Calculations on an O atom (bonded to C, and to Ru of the surface) of intact adsorbed CO2 on Ru(0001) slab with an ordered (2×2) overlayer of O adatoms in threefold hcp positions (¼ monolayer) (coverage 0.99 per nm²) with RPBE ΔSCF on r²SCAN+rVV10 geometries (remark: not checked against measurements) yield an O 1s binding energy shift relative to O bonded to C in gas-phase CO₂ (work function of the adsorbate-free surface added) of -2.09 eV.

With HSE06 ΔSCF on r²SCAN geometries, we obtain for an O atom (of a hydroxyl; neighbours Zn at 2.04 Å (which has 5 O), Zn at 2.09 Å (4 O), In at 2.15 Å (6 O); H at 1.028 Å; 1.03 Å from the defect) at interstitial H (charge +1; as a hydroxyl; nearest metals Zn at 2.5 Å, Zn at 2.7 Å, In at 2.7 Å, Zn at 2.7 Å and Ga at 2.8 Å) in amorphous InGaZnO_x (In/Ga/Zn molar ratio 1/3/6) (remark: a learned potential made the glass; includes a lasting rearrangement of the glass; without the cell's charged background, about 0.2 eV higher per unit of positive charge) an O 1s core-level binding energy shift relative to the O average in the defect-free film of 0.47 eV.

Calculations on an O atom (of a hydroxyl; neighbours Zn at 1.94 Å (which has 4 O), Zn at 2.13 Å (3 O), In at 2.17 Å (6 O); H at 0.972 Å; 0.97 Å from the defect) at interstitial H (charge -1; as a hydroxyl; nearest metals Zn at 2.4 Å, In at 2.5 Å, Zn at 2.5 Å, Zn at 2.9 Å and Ga at 3.1 Å) in InGaZnO₄ (amorphous, low density, 4.75 g/cm³) with HSE06 ΔSCF on r²SCAN geometries (remark: a learned potential made the glass; metals trap two of the electrons, and in HSE06 such forms are almost never as stable as charge +1; without the cell's charged background, about 0.2 eV higher per unit of positive charge) yield an O 1s core-level binding energy shift relative to the O average in the defect-free film of 2.10 eV.

With r²SCAN ΔSCF, we obtain for an O atom (neighbours Ga at 1.82 Å (which has 4 O), In at 2.19 Å (6 O), In at 2.34 Å (6 O), In at 2.35 Å (5 O)) in amorphous InGaZnO_x (In/Ga/Zn molar ratio 2/1/1) (defect-free, quenched sample 4) (remark: not checked against measurements; a learned potential made the glass) an O 1s core-level binding energy shift relative to the O average in the defect-free film of -0.18 eV.

With HSE06 ΔSCF on r²SCAN geometries, we obtain for an O atom (neighbours Zn at 1.93 Å (which has 4 O), Zn at 1.96 Å (5 O), In at 2.12 Å (5 O), Zn at 2.32 Å (5 O)) in amorphous InGaZnO_x (In/Ga/Zn molar ratio 4/2/3) (defect-free, quenched sample 4) (remark: not checked against measurements; a learned potential made the glass) an O 1s core-level binding energy shift relative to the O average in the defect-free film of -0.70 eV.

With r²SCAN ΔSCF, we obtain for a nearest-neighbor Hᵢ–Hᵢ pair in monoclinic zirconium(IV) oxide (space group P2₁/c, #14) (charge 0, atom: O with 3 Zr at 2.04 to 2.19 Å, 1.9 Å from the defect) (remark: such values missed their lab check) an O 1s core-level shift relative to the same site in the perfect crystal of -0.13 eV, an O 1s XPS chemical shift vs. the mean of all oxygen sites in the defect-free crystal of -0.36 eV, an initial-state contribution to the O 1s core-level shift relative to the same site in the perfect crystal of -0.08 eV and a ΔEB(O 1s) due to final-state effects (vs. the same site in the pristine host) of -0.05 eV.

With r²SCAN ΔSCF on HSE06 geometries, we obtain for an O atom (bonded to 2 Si at 1.62 to 1.66 Å with an angle of 144°; 3.2 Å from the defect's centre; 1.7 Å into the amorphous SiO2 from the interface) at a Si dangling bond (backed by three Si, a model of the Pb1 centre) (charge -1; 0.3 Å into the Si from the interface) in a stack of nitrided SiO2 on Si(001) (remark: atoms' shifts narrowly missed their lab check; one small model of the interface) a XPS binding-energy shift of O 1s from the same atom's defect-free value of -0.81 eV.

Calculations on an O atom (bonded to 1 Hf at 2.11 Å and 3 W at 2.12 to 2.18 Å; 2.8 Å from the defect's centre; 1.2 Å outside the electrode's outer plane) at a W vacancy (in the electrode's outer plane) in a stack of monoclinic HfO₂(010) film with W(110) top and bottom electrodes and 5.6 × 10¹⁴ cm⁻² of extra oxygen with PBEsol ΔSCF on r²SCAN geometries (remark: atoms' shifts narrowly missed their lab check; one small model of the interface; the shift's zero is unsure by a few tenths of an eV) yield a binding-energy shift of the O 1s photoelectron line from its mean position in defect-free m-HfO₂(010) at 3–5.5 Å from the metal of 0.86 eV, an O 1s binding energy shift due to initial-state effects, taking as reference the mean line 3 to 5.5 Å from the metal in the defect-free monoclinic HfO₂(010) film of 1.51 eV and a total minus initial-state O 1s binding-energy shift, both referenced to the average 3–5.5 Å from the metal in monoclinic HfO₂(010) without the defect of -0.65 eV.

Calculations on an O atom (in CHCl3MoO2; bonded to C and Mo; accepting an H bond from O; one of 2 alike) of the adsorbed product of the step O-MoCl4* + HCOOH → O-MoCl3(O2CH)* + HCl (earlier: MoCl5 binds at O-H and loses Cl as HCl) on (101)-oriented α-cristobalite SiO₂ with a single-silanol surface concentration of 4.9 × 10¹⁴ cm⁻² (coverage 0.61 per nm²) with PBEsol ΔSCF on r²SCAN+rVV10 geometries (remark: not checked against measurements; the product may have lower forms) yield an O 1s core-level shift (CLS) from the line of O bound to C in gas-phase HCOOH of -0.19 eV.

Calculations on an O atom (bonded to O of the surface; accepting 2 H bonds from O) of adsorbed atomic O on hydroxylated α-Al₂O₃(0001) slab carrying 15.3 bridging OH groups per square nanometer of surface (coverage 0.73 per nm²) with r²SCAN ΔSCF on r²SCAN+rVV10 geometries (remark: not checked against measurements; less sure, as electrons probably drifted into a level that the hole pulls down) yield a shift in O 1s core ionisation energy relative to oxygen attached to 2 H in H₂O gas of -4.84 eV and a final-state relaxation contribution to the O 1s chemical shift from oxygen bonded to 2 hydrogen atoms in the free H₂O molecule of -3.38 eV.

With PBEsol ΔSCF on r²SCAN geometries, we obtain for a nearest-neighbor Hᵢ–v_Si pair in hafnium(IV) silicate (space group I4₁/amd, #141) (charge -3, atom: O with 2 Hf at 1.92 to 2.01 Å, 1.7 Å from the defect) (remark: such values missed their lab check) an O 1s core-level shift relative to the perfect crystal of -3.09 eV.

Calculations on an O atom (bonded to 2 Hf at 2.05 to 2.09 Å and 2 La at 2.47 to 3.07 Å; 0.4 Å into the amorphous HfO2 from the interface) in a stack of a-La₂O₃/a-HfO₂ stack with r²SCAN ΔSCF on HSE06 geometries (remark: atoms' shifts narrowly missed their lab check; one small model of the interface; includes this model's interface dipole) yield an O 1s BE shift (reference: mean peak position inside the amorphous La₂O₃ film) of 1.03 eV.

Calculations on the O atom (of those within 4 Å) whose 1s level changes most at an O vacancy (charge +2) in indium zinc oxide (amorphous, 1 In per 3 Zn) with r²SCAN ΔSCF (remark: not checked against measurements; a learned potential made the glass; without the cell's charged background, about 0.2 eV higher per unit of positive charge; some sites include a lasting rearrangement of the glass) yield an O 1s XPS binding-energy shift from the element's mean in the defect-free film (16-site average) of 0.22 eV, an O 1s core-level binding energy shift relative to the O average in the defect-free film (minimum over 16 sites) of -0.57 eV, an O 1s core-level binding energy shift relative to the O average in the defect-free film (maximum over 16 sites) of 0.84 eV, an O 1s core-level shift (CLS) from the mean O 1s binding energy of the defect-free film, averaged over the 4 sites with 2 In and 2 Zn nearest neighbours of 0.21 eV, an O 1s core-level shift (CLS) from the mean O 1s binding energy of the defect-free film, averaged over the 6 sites with 1 In and 3 Zn nearest neighbours of 0.33 eV and an O 1s ⟨ΔEb⟩ over the 3 sites with bonds to 4 Zn (zero at the mean O binding energy of the film without defects) of 0.32 eV.

With PBEsol ΔSCF on r²SCAN+rVV10 geometries, we obtain for an O atom (bonded to H and C, and to Hf of the surface; donating an H bond to O) of intact adsorbed acetylacetone (enol) on bare monoclinic HfO2(-111) (coverage 0.76 per nm²) (remark: not checked against measurements; at best metastable, as a reacted form is lower) a core-level O 1s binding-energy shift (relative to O bonded to H and C in gaseous Hacac) of -0.68 eV.

With r²SCAN ΔSCF, we obtain for a nearest-neighbor O_N–O_N pair in disilicon dinitride oxide (space group Cmc2₁, #36) (charge -2, atom: O with 2 Si at 1.63 to 1.74 Å, part of the defect) (remark: such values missed their lab check) an O 1s core-level shift relative to the perfect crystal of -2.83 eV, an initial-state contribution to the O 1s core-level shift relative to the perfect crystal of -2.43 eV and a final-state contribution to the O 1s core-level shift relative to the perfect crystal of -0.40 eV.

Calculations on an O atom (neighbours In at 2.13 Å (which has 7 O), In at 2.14 Å (5 O), In at 2.16 Å (6 O), In at 2.32 Å (6 O)) in amorphous In-Ga oxide (In:Ga = 3:1) (defect-free, quenched sample 1) with r²SCAN ΔSCF (remark: not checked against measurements; a learned potential made the glass) yield an O 1s core-level binding energy shift relative to the O average in the defect-free film of -0.25 eV.